{"formula": "amorphous In-Ga oxide (In:Ga = 1:5)", "case": "Ga atom (bonded to 5 O; 3.67 Å from the defect) at an O vacancy holding two H (charge +2; as one H on metal and a hydroxyl; the missing O was bonded to 3 Ga; nearest metals Ga at 1.9 Å, Ga at 2.2 Å, Ga at 2.3 Å, In at 3.5 Å and Ga at 3.7 Å)", "xc": "r²SCAN", "remark": "not checked against measurements; a learned potential made the glass; without the cell's charged background, about 0.2 eV higher per unit of positive charge; with the core hole its sign may differ", "initial-state Ga 1s core-level binding energy shift relative to the Ga average in the defect-free film [eV]": 0.31, "initial-state ΔBE(Ga 1s) vs. the same atom without the defect [eV]": 0.14}
{"formula": "α-cristobalite SiO2(101) with 4.9 Q³ silanols/nm²", "case": "Mn atom (in C7H9Mn; bonded to 5 C, and to 2 O of the surface) of the adsorbed product of the step O-H* + Mn(EtCp)2 → O-Mn(EtCp)* + EtCpH, coverage 0.61 per nm²", "xc": "r2SCAN+rVV10", "remark": "the product may have lower forms", "d_min(Mn–C) [Å]": 2.29, "longest Mn–C bond length [Å]": 2.42, "shortest Mn(adsorbate)–O(surface) bond length [Å]": 1.93, "maximum Mn–O bond distance to the substrate [Å]": 2.36, "height relative to the topmost heavy atom of the surface before adsorption [Å]": 1.0}
{"formula": "substitutional H on an O site in amorphous indium silicon oxide (In/Si = 5/1)", "case": "mean over sites", "xc": "HISS", "remark": "a learned potential made the glass; not checked against measurements", "ΔE_r per H, empty vacancy (charge 0) + H2(g) → filled vacancy (charge +1), Fermi level at the conduction-band minimum, negative = exothermic [eV]": -0.57, "ΔE_r per H, empty vacancy (charge +2) + H2(g) → filled vacancy (charge +1), Fermi level at the conduction-band minimum, negative = exothermic [eV]": -0.54}
{"formula": "alpha-Al2O3", "sg": "R-3c", "case": "Ga on Al's site next to La on Al's site, charge +2, spin 1, about C1 symmetry, nucleus: Al with 6 O at 1.78 to 2.24 Å, 6.63 Å from the atom with the most spin", "xc": "PBEsol on HSE06 geometries", "remark": "the isotropic part lacks core polarization", "²⁷Al Fermi contact coupling A_iso [MHz]": -5.73, "b(²⁷Al) = (A_∥ − A_iso)/2 [MHz]": -0.30}
{"formula": "an S vacancy with added 2 F near the interface of amorphous HfO2 on monolayer WS2", "case": "1.5 Å into the monolayer WS2 from interface 1", "xc": "TASK", "remark": "one site in one model; a metastable level in HSE06; includes a wider rearrangement of the stack; involves a charge at which the stack's own anions bond to each other; the same calculation in HSE06 missed its lab check", "energy separation from the monolayer WS2 VBM up to the (+2/+1) transition level [eV]": 0.36}
{"formula": "the reactant complex of the gas-phase oxidative addition Rh(acac) + HBr → RhH(acac)Br", "case": "triplet; acac: acetylacetonate", "xc": "ωB97X-D3(BJ)", "remark": "a ground state's spin is unsure", "relative entropy at 298 K and 1 bar (vs. separated reactants) [J/(mol K)]": -131.3}
{"formula": "bare GaN(10-10)", "case": "ordered monolayer of the thiol C11H24OS (R-SH → RS* + H*, R = 11-hydroxyundecyl, H* on a surface anion), 4.06 molecules per nm², 2 per cell", "xc": "rev-vdW-DF2", "remark": "not checked against measurements", "monolayer formation energy per molecule from the uncoated substrate and the vapor (negative values favorable) [eV]": -3.68, "reaction energy per unit area relative to the uncoated surface and gas-phase molecules (negative = favorable) [eV/nm²]": -14.9}
{"formula": "bulk solid AlF3", "sg": "R-3c", "case": "etch reaction AlF3(s) + 3 H2O(g) → Al(OH)3(g) + 3 HF(g)", "xc": "r2SCAN+rVV10", "ΔE_overall per atom removed [eV]": 4.88}
{"formula": "bare Ag(111) substrate", "case": "ordered monolayer of the amine C10H6F17N (R-NH2 → RNH2*, R = 1H,1H,2H,2H-perfluorodecyl), 2.78 molecules per nm², 1 per cell", "xc": "optB88-vdW on rev-vdW-DF2 geometries", "remark": "this kind of calculation missed its lab check; such changes were mostly too negative; noisy by about 0.05 eV", "WF shift vs. uncoated substrate [eV]": -0.94}
{"formula": "2H-aluminum nitride", "case": "defect pair of a substitutional Mg impurity at the Al site and a missing Al atom, charge -1, spin 3/2, about Cs symmetry, nucleus: Mg with 4 N at 2.00 to 2.03 Å, part of the defect, 2.02 Å from the atom with the most spin", "xc": "r2SCAN on HSE06 geometries", "spin density integrated over the atom's Voronoi cell [electrons]": 0.002}
{"formula": "gas-phase CuF(hfac) → CuF + hfac", "case": "hfac: hexafluoroacetylacetonato", "xc": "ωB97M-V//ωB97X-D3(BJ)", "remark": "not checked against measurements", "bond dissociation energy D_0 [eV]": 3.19}
{"formula": "amorphous In-Ga-Zn oxide (In:Ga:Zn = 2:1:3)", "case": "Zn atom (bonded to 4 O; 3.98 Å from the defect) at interstitial H (charge -1; as a hydroxyl; nearest metals Zn at 2.4 Å, Zn at 2.5 Å, Ga at 2.5 Å, In at 2.8 Å and Ga at 3.0 Å)", "xc": "HSE06 on r2SCAN geometries", "remark": "such values missed their lab check; a learned potential made the glass; metals trap two of the electrons, and in HSE06 such forms are almost never as stable as charge +1; includes a lasting rearrangement of the glass", "⁶⁷Zn NMR quadrupolar coupling parameter C_Q [MHz]": 30.3}
{"formula": "(111) surface of iridium with 25% of its fcc hollows occupied by oxygen in a 2×2 superstructure", "case": "Si atom (in C4H11NSi; bonded to H and N, and to O and Ir of the surface) of reacted SiH3(NEt2) (split into C4H11NSi (on Ir and O), OH (with O from the slab, with no bond to the surface) and H (on Ir)), coverage 0.98 per nm²", "xc": "r2SCAN ΔSCF on r2SCAN+rVV10 geometries", "remark": "its lab check passed, but had no case like this; other products may be lower", "E_B(Si 2p3/2) (E_F = 0, calibrated to one experimental line) [eV]": 100.15}
{"formula": "Na adatom on Al(100)", "xc": "r2SCAN+rVV10", "remark": "this method missed its lab check on metal adatoms", "adsorption energy referenced to the isolated gas-phase atom (negative if bound) [eV]": -1.819}
{"formula": "reaction CoCp2* → Co(Cp)* + (Cp)* on Co/Si-terminated CoSi(100) precovered with 6.4 Cl per nm²", "case": "1.56 nm² cell", "xc": "rev-vdW-DF2", "remark": "this method missed its lab check on clean surfaces' barriers; the clean surface's value is doubtful; DFT didn't follow the whole path; it binds differently on the clean surface", "transition-state energy relative to that on the clean surface, both referenced to the gas phase [eV]": 0.29}
{"formula": "diamond cubic Si", "sg": "Fd-3m", "case": "Au on Si's site next to interstitial Mn, charge +1, spin 3/2, about C3v symmetry, nucleus: Si with 4 Si at 2.34 to 2.35 Å, 4.84 Å from the atom with the most spin, mean of 3 alike", "xc": "r2SCAN on HSE06 geometries", "remark": "may be spin-contaminated; sensitive to the k-mesh; the isotropic part lacks core polarization", "isotropic part of the ²⁹Si hyperfine tensor [MHz]": -9.02, "b(²⁹Si) (A∥ = a + 2b) [MHz]": -0.84}
{"formula": "tin dioxide", "sg": "P42/mnm, tetragonal", "case": "rutile-type structure, in shear on (010) along [001], other stresses relaxed", "xc": "r²SCAN", "elastic strain energy per atom at a shear strain of 21% [meV per atom]": 151.1, "elastic strain energy per atom at a shear strain of 24.5% [meV per atom]": 199.9, "elastic strain energy per atom at a shear strain of 28% [meV per atom]": 253.2, "elastic strain energy per atom at a shear strain of 31.5% [meV per atom]": 310.1, "elastic strain energy per atom at a shear strain of 35% [meV per atom]": 370.0, "elastic strain energy per atom at a shear strain of 38.5% [meV per atom]": 432.0}
{"formula": "HCHO(a) → CH2(a) + O(a) on Ru(0001) precovered with 1.3 hexafluoroacetylacetonato ligands/nm²", "case": "1.59 nm² cell, hfac: hexafluoroacetylacetonate", "xc": "r2SCAN+rVV10//rev-vdW-DF2", "remark": "the same calculation in rev-vdW-DF2 missed its lab check on clean surfaces' barriers; any barrier to entering the layer is left out", "transition-state energy relative to the gas-phase reactant [eV]": -0.74}
{"formula": "a free-standing (101) film of 8 cation layers cut from polar orthorhombic (Pca21) ZrO2", "case": "polar axis c, at +1.5% biaxial strain, bare", "xc": "r2SCAN+rVV10", "remark": "not checked against measurements; it may have no barrier to the lower form; only metastable; the k-mesh can miss a band edge", "electron affinity of the positive polar surface [eV]": 2.37, "E_ea (negatively polarised face) [eV]": 3.55, "calculated bandgap energy (counting any surface states) [eV]": 2.9}
{"formula": "amorphous 1:3:6 indium-gallium-zinc oxide", "case": "O atom (neighbours Ga at 1.80 Å (which has 4 O), Zn at 1.91 Å (4 O), Zn at 1.92 Å (5 O); 3.78 Å from the defect) at an O vacancy (charge 0; the missing O was bonded to 2 Ga and 1 Zn; nearest metals Ga at 1.0 Å, Ga at 2.0 Å, Zn at 2.4 Å, Zn at 3.1 Å and Zn at 3.6 Å)", "xc": "LAK on r2SCAN geometries", "remark": "such values missed their lab check; a learned potential made the glass", "NQCC C_Q for ¹⁷O [MHz]": 4.55, "asymmetry parameter of the nuclear quadrupole interaction": 0.64}
{"formula": "In2O3 (amorphous)", "case": "O atom (of a hydroxyl; neighbours In at 2.12 Å (which has 5 O), In at 2.19 Å (6 O); H at 0.988 Å; 0.99 Å from the defect) at interstitial H (charge +1; as a hydroxyl; nearest metals In at 2.5 Å, In at 2.6 Å, In at 2.7 Å, In at 2.8 Å and In at 3.0 Å)", "xc": "LAK on r2SCAN geometries", "remark": "such values missed their lab check; a learned potential made the glass", "NQCC C_Q for ¹⁷O [MHz]": -5.56, "asymmetry parameter of the nuclear quadrupole interaction": 0.14}
{"formula": "shorted metal-ferroelectric-metal structure of Pca2_1 Hf0.5Zr0.5O2(001) with O-terminated RuO2(100) as top and bottom electrodes", "case": "8 cation planes thick, ordered alloy, rutile RuO2 strained to fit the film, abrupt single-domain model, polarization counted from cubic fluorite, with 1/2 N added for each outermost cation at its top interface, at the bottom electrode", "xc": "spin-polarized r2SCAN+rVV10 on geometries relaxed without spin", "remark": "the same calculation in r2SCAN+rVV10 missed its lab check; sensitive to spin; includes any change in the interface's bonding", "Δφ_Bn on switching P from pointing toward the electrode to pointing away from it [eV]": 1.82}
{"formula": "amorphous indium-gallium oxide (2:1 In:Ga)", "case": "H atom (neighbours Ga at 1.57 Å (which has 3 O), In at 2.03 Å (4 O); nearest O at 2.59 and 2.65 Å) at an O vacancy holding one H (charge -1; as H on metal; the missing O was bonded to 1 In and 2 Ga; nearest metals In at 1.7 Å, Ga at 1.9 Å, Ga at 2.4 Å, In at 3.2 Å and Ga at 3.4 Å)", "xc": "r²SCAN", "remark": "such values missed their lab check, which had only other elements; a learned potential made the glass; it may ionize in a larger cell; metals trap two of the electrons, and in HSE06 such forms are almost never as stable as charge +1", "C_Q (e²qQ/h) of ²H [MHz]": 0.090, "asymmetry parameter of the nuclear quadrupole interaction": 0.09}
{"formula": "HfSiO4", "sg": "I41/amd", "case": "Al on Si's site next to F on O's site, charge -1, spin 1/2, about Cs symmetry, nucleus: O with 1 Si at 1.60 Å and 2 Hf at 2.14 to 2.18 Å, 2.14 Å from the atom with the most spin", "xc": "HSE06", "remark": "this charge is never the stable one", "¹⁷O A-tensor eigenvalue of smallest magnitude [MHz]": 4.19, "principal component of A(¹⁷O) with the second-largest magnitude [MHz]": 10.5, "principal component of A(¹⁷O) with the largest absolute value [MHz]": 10.9, "A_iso^core(¹⁷O) [MHz]": 0.53}